Calculated properties

At the DFT-PBEsol level, Ca1 O1 shows a C44 of 76.74 GPa, a Poisson's ratio (Voigt–Reuss–Hill average) of 0.219, a polycrystalline P-wave velocity of 8.071 km s⁻¹, a polycrystalline transverse sound velocity of 4.842 km s⁻¹ and a Debye temperature (elastic) of 667.9 K. Experimentally, it has a C44 of 80.32 GPa (rock salt, 298 K, sound velocities), a Poisson's ratio of 0.23, a longitudinal speed of sound of 8.094 km/s (300 K, isotropic average from elastic moduli), a transverse speed of sound of 4.928 km/s (rock salt, 298 K, Hill average of single-crystal constants, pulse ultrasonics) and a Debye temperature of 674.9 K (rock salt, 298 K, from elastic constants, Hill average, pulse ultrasonics).